{"compound": "α-lithium gallate(11-20)", "system": "t_film = 4.4 Å", "method": "HSE06@PBE", "electron affinity [eV]": 3.17}
{"compound": "θ-alumina(001)", "system": "t_film = 5.5 Å", "method": "GGA-PBE", "electron affinity [eV]": 3.54, "lab value": "Al2O3 (phase not stated): electron affinity 1.35 eV"}
{"compound": "WMoO4", "space_group": "Cm, monoclinic", "system": "nanosheet, number of layers: 2", "method": "r²SCAN", "electron affinity [eV]": 5.64}
{"compound": "Mg2ZnO3", "space_group": "Immm", "system": "(001) surface, 4.5 Å film", "method": "LDA", "electron affinity [eV]": 3.89}
{"compound": "moganite (silica)", "space_group": "C2/c, monoclinic", "system": "(001) surface, t_film = 10.3 Å", "method": "HSE06@PBE", "electron affinity [eV]": 4.09, "lab value": "SiO2 (amorphous): electron affinity 0.9 eV (298 K)"}
{"compound": "antimony telluride", "space_group": "Pnma, orthorhombic", "system": "nanosheet, number of layers: 3", "method": "PBE+D3(BJ)", "electron affinity [eV]": 4.19}
{"compound": "SnGeSeS", "system": "nanosheet", "method": "rev-vdW-DF2", "electron affinity [eV]": 4.23}
{"compound": "SnSiGe2", "space_group": "P3m1", "system": "(11-20) surface, 8.3 Å film, hydrogen-capped", "method": "GGA-PBE", "electron affinity [eV]": 3.46}
{"compound": "beta-silicon nitride(0001)", "space_group": "P6_3/m, hexagonal", "system": "t_film = 5.9 Å", "method": "LDA", "electron affinity [eV]": 4.19, "lab value": "Si3N4 (amorphous): electron affinity 2.1 eV"}
{"compound": "SnSi2CGe2(010)", "space_group": "Cm, monoclinic", "system": "t_film = 3.7 Å", "method": "r²SCAN", "electron affinity [eV]": 4.09}
{"compound": "In2AlAs3(11-20)", "space_group": "P3m1, trigonal", "system": "t_film = 8.5 Å", "method": "HSEsol", "electron affinity [eV]": 3.87}
{"compound": "WMoS4", "system": "neutral Mo vacancy defect (Vac_Mo) in a sheet, 36-atom simulation cell", "method": "GGA-PBE", "electron affinity [eV]": 5.44}